Computed values

amorphous Ti54Si36C10, melt-quenched
functional: r2SCAN on PBEsol geometries
remark: some light atoms bonded to each other; a learned potential made the glass
Ti share of the Fermi-level PDOS (approx.): 94 %
Si share of the Fermi-level PDOS (approx.): 5 %
C share of the Fermi-level PDOS (approx.): 1 %

zincblende BN, complex of O substituting for N and a missing B atom, charge -1, spin 1/2, about Cs symmetry, nucleus: N with 3 B at 1.47 to 1.49 Å, 2.74 Å from the atom with the most spin, mean of 2 alike
functional: DD-PBE0 on HSE06 geometries
isotropic hyperfine parameter A_iso of ¹⁴N: 11.9 MHz
axial part b of the ¹⁴N hyperfine interaction (A∥ = a_iso + 2b): 5.40 MHz
¹⁴N quadrupole coupling constant e²qQ/h: -2.50 MHz
N↑ − N↓ in the atom's Voronoi cell: 0.096 electrons

H3PO4-mediated hydrolytic scission of the Si–O bond in aqueous SiF3-OAl(OH)2(H2O) (a molecular model of aluminum silicate), 3 additional explicit H₂O, etchant at 1 mol L⁻¹, associative reaction path
functional: ωB97M-V/SMD//B3LYP-D4
remark: this method missed its lab check; includes the metal's uptake of water; the metal may hold too few waters; forms with a further bridge, which can be much lower, were left out
E_el(reactant complex) − E_el(separated reactants): -112.6 kJ/mol
electronic energy change from the isolated reactants to the first TS (silicon–oxygen bond formation and hydrogen transfer): -93.5 kJ/mol
ΔE_elec of the first intermediate (adduct) vs. separated reactants: -122.5 kJ/mol
TS2 electronic energy relative to separated reactants (Si-O bond forming, H transfer): -76.4 kJ/mol
electronic energy of the addition intermediate Int2 relative to the separated-reactant asymptote: -125.7 kJ/mol
electronic energy of TS3 (H transfer) relative to the separated reactants: -115.3 kJ/mol

wurtzite CdSe, Er substituting for Cd
functional: DD-RSH-CAM
d_NN(Er–Se) at q = +1: 2.71 angstrom
erbium displacement from the lattice site in the +1 charge state: 0.05 angstrom

the reaction CH2C(CH2)NH* → CH2C(CH2)N* + H* on Al-terminated NiAl(100)
functional: r2SCAN+rVV10//rev-vdW-DF2
remark: not checked against measurements
ΔE of reaction with adsorbates at infinite separation: -0.65 eV

dissociation of adsorbed TiF4 into adsorbed TiF3 and F on the Ti-covered, Al-terminated Al3Ti(110) surface (17.9 Ti nm⁻²), in-plane cell area 1.4 nm²
functional: rev-vdW-DF2
remark: this method missed its lab check on clean surfaces' barriers; the surface itself rearranges; the program warned about an electronic state
saddle-point energy with respect to the gaseous reactant: -5.13 eV
change in transition-state energy from the clean surface, with both energies relative to the gas: -3.82 eV

amorphous oxide of In and Ga in the atomic ratio 2:1, O atom (neighbours In at 2.08 Å (which has 6 O), In at 2.11 Å (6 O), In at 2.13 Å (5 O); 2.84 Å from the defect) at an O vacancy holding one H (charge -1; as H on metal; the missing O was bonded to 2 In and 1 Ga; nearest metals In at 1.9 Å, In at 2.0 Å, Ga at 2.8 Å, In at 3.4 Å and In at 3.4 Å)
functional: LAK on r2SCAN geometries
remark: such values missed their lab check; a learned potential made the glass; it may ionize in a larger cell; metals trap two of the electrons, and in HSE06 such forms are almost never as stable as charge +1; includes a lasting rearrangement of the glass
C_Q(¹⁷O): 4.63 MHz
η_Q: 0.34

amorphous oxide of In and Zn in the atomic ratio 1:5, O atom (bonded to 1 In and 3 Zn; 3.72 Å from the defect) at an O vacancy (charge +2; the missing O was bonded to 4 Zn; nearest metals Zn at 1.9 Å, Zn at 2.0 Å, Zn at 2.1 Å, Zn at 2.9 Å and Zn at 3.3 Å)
functional: HSE06 on r2SCAN geometries
remark: such values missed their lab check; a learned potential made the glass
C_Q(¹⁷O): 1.19 MHz

Si3Ge (space group P-4m2) in which N replaces 0.694% of the Si atoms (2.5×10²⁰ cm⁻³), ordered alloy, neutral dopants repeated periodically, site with 4 Si neighbors, r2SCAN lattice constants of the undoped host, site symmetry m (C_s), SOC neglected
functional: LAK on r2SCAN geometries
remark: not checked against measurements
conduction band velocity normalized to the undoped band's at the level one electron per dopant would reach (corrected for the dopant array's band folding): 0.95
spectral weight of the unfolded conduction band at the hypothetical E_F for n = N_dopant: 93 %
nitrogen admixture in the conduction band at the level reached if each dopant gave one electron: 0.4 %
host CB weight on the substitution site before doping (at E_F for one electron per dopant): 0.3 %

amorphous-phase Ga2O3, Ga atom (with a share of the trapped electrons; neighbours O at 1.86, 1.88 and 2.12 Å; nearest metal Ga at 2.37 Å; 1.75 Å from the defect) at an O vacancy with one H 3.0 Å away (charge -1; as H on metal; the missing O was bonded to 3 Ga; the metals nearest to the vacant site are Ga at 1.0 Å, Ga at 1.8 Å, Ga at 2.5 Å, Ga at 3.0 Å and Ga at 3.2 Å)
functional: DFT-r2SCAN
remark: a learned potential made the glass; metals trap two of the electrons; includes a lasting rearrangement of the glass
s-electron gain inside the atomic sphere vs. the same atom with no defect: 0.10

FE ZrO2(111) (Pca2_1) between (111)-oriented chromium plates with no voltage across them, film thickness 6 cation planes, BCC Cr electrodes strained to the film, sharp interfaces, single domain, cubic fluorite reference for P
functional: PBEsol on r2SCAN+rVV10 geometries
remark: the same calculation in HSE06 missed its lab check; the electrode is strained by up to 6.5%; an electrode reconstructed; sensitive to spin
Φ_n (P pointing away from the interface): 0.78 eV
n-type SBH (polarization into the interface): 1.11 eV
Schottky barrier for holes Φ_Bp (P away from the contact): 3.05 eV
φ_Bp at the interface where P points from the film into the electrode: 2.72 eV

diamond cubic Si (Fd-3m), Ge on Si's site next to S on Si's site, net spin 1 μB at charge +1 and 0 μB at charge 0
functional: DFT-r2SCAN
remark: such values missed their lab check
reorganisation energy λ for q = +1, starting at the q = 0 equilibrium geometry: 0.02 eV
Huang–Rhys factor in charge state +1, starting from the geometry of charge state 0: 1.2
1D effective phonon energy ħΩ, charge +1, +1/0 CCD: 19 meV
reorganisation energy λ for q = 0, starting at the q = +1 equilibrium geometry: 0.03 eV
Huang–Rhys factor in charge state 0, starting from the geometry of charge state +1: 1.6
1D effective phonon energy ħΩ, charge 0, +1/0 CCD: 18 meV